Formula  Symmetry  System  Theory  Remark  Isotropic hf interaction constant a of ⁶⁹Ga [MHz]  b(⁶⁹Ga) (axial hf term, A∥ = a + 2b) [MHz]
wurtzite GaN  P63mc  interstitial W, charge +2, spin 1, about Cs symmetry, nucleus: Ga with 4 N at 1.92 to 1.97 Å, 3.29 Å from the atom with the most spin, mean of 2 alike  r2SCAN on HSE06 geometries  the isotropic part lacks core polarization; in a test radical the isotropic part was over 25% off the all-electron value  19.9  1.04